Calculated properties

Formula; Symmetry; Method; Calculated band gap [eV]
trigonal Ag3Bi2O6Cl; P-31m; DFT-HSE06; 0.00